Simulation summary

| crystal | case | theory | result |
|---|---|---|---|
| NaCl-type AlN with B substituting 20.8% of the cations | σ = 0, single SQS configuration, Al38B10N48 | r2SCAN+rVV10 | mean atomic charge of Al from Bader analysis 2.54 e; mean atomic charge of B from Bader analysis 2.26 e; mean atomic charge of N from Bader analysis -2.48 e |
| planar-constrained hexagonal h-AlN with 25% of the cations replaced by Sc | lattice-matched in plane to wurtzite (0001), biaxially strained by +3%, one SQS supercell (Al36Sc12N48) | r2SCAN+rVV10 | mean atomic charge of Al from Bader analysis 2.52 e; mean atomic charge of Sc from Bader analysis 1.87 e; mean atomic charge of N from Bader analysis -2.36 e |